First-principles data

formula & symmetry & theory & formation energy [eV per atom] \\
\hline
NiIn2S4 & P-3m1 & r²SCAN+rVV10 & -0.64 \\